Simulation summary

CaSSn2SrTe3 in Pm, no. 6 was studied in DFT-r2SCAN (remark: doubtful), where its long-wavelength refractive index (mean over directions) equals 2.996.
Within PET-OMAD-S (machine-learned potential), titanium ditelluride in P63mc, no. 186 (remark: doubtful: it includes the strain energy of another functional's geometry) is found to have an energy of formation of -0.70 eV/atom. As measured, TiTe2 (P-3m1) has a formation enthalpy of -50.9 kcal/mol.
Mo2SbSn3 in Fmm2, no. 42 was studied in rSCAN (remark: doubtful: it includes the strain energy of another functional's geometry), where its energy of formation equals 0.03 eV/atom.
Within rVV10, B2F2O3Sn in P31m, no. 157 is found to have a hole mass (harmonic mean over directions) of 1.535 m_e, a shear modulus (Hill average) of 50.54 GPa, a Young's modulus (Hill average) of 122.5 GPa, an elastic constant C11 of 228.8 GPa and an elastic constant C12 of 62.53 GPa.
Within DFT-PBEsol, AgO2S2VZn in C2, no. 5 is found to have a mean electron mass of 1.13 m_e.
BeZnCd2S2Se2 in Pm was studied in DFT-PBEsol, where its energy of formation equals -0.70 eV/atom.
Within PET-OMat-S (machine-learned potential), HfTi2V6Mn3 in Immm is found to have a volume of 13.8 Å³/atom.
BaCdCu2P2 in P-3m1 was studied in DFT-r2SCAN (remark: without LO-TO splitting), where its top optical phonon equals 245 cm-1.
Al4As4HgS in R3m, no. 160 (same cell size and shape as HgGa4As4S) was studied in DFT-r2SCAN (remark: without LO-TO splitting), where its top optical phonon equals 464 cm-1.
AlMnSi in Pnma, no. 62 was studied in DFT-r2SCAN, where its lowest optical phonon at the zone centre (negative if imaginary) equals 175.2 cm⁻¹.
NiPd3In2 in P-3m1 was studied in DFT-PBEsol, where its energy of formation equals -0.36 eV/atom.
Within PBEsol+DMFT, Al3AuRu2 in Cmmm, no. 65 is found to have a largest lasting moment of a d shell in the paramagnet of 0.046 μB, a largest instantaneous moment of a d shell of 1.362 μB and a mass enhancement of the quasiparticles of 1.096.